{"formula": "Al2BiSb", "sg": "I-42d", "case": "at 600 K", "xc": "r2SCAN+rVV10", "lattice thermal conductivity within one 100 nm grain (a) [W/(m K)]": 3.8, "lattice thermal conductivity within one 100 nm grain (b) [W/(m K)]": 3.8, "lattice thermal conductivity within one 100 nm grain (c) [W/(m K)]": 3.3}
{"formula": "SrCaYBiO6", "sg": "P-1", "case": "calculated at 300 K", "xc": "r2SCAN", "lattice thermal conductivity within one 100 nm grain (a) [W/(m K)]": 1.8, "lattice thermal conductivity within one 100 nm grain (b) [W/(m K)]": 1.7, "lattice thermal conductivity within one 100 nm grain (c) [W/(m K)]": 1.9}